RPBE on rescaled r²SCAN geometries gives cleavage through a sheet of W on Al sites in the (111) plane of Al (Fm-3m) (3.63 W per nm² or 1 per 4 primitive cells of the plane, neutral cell, cut between atomic planes 2.30 Å apart) (remark: the same calculation in r2SCAN missed its lab check) a segregation energy per W atom from the bulk to the relaxed fracture surface (negative for an embrittler) of 0.58 eV and a change in relaxed work of separation ΔW_sep/W_sep,0 relative to the pure crystal of 21.6 %.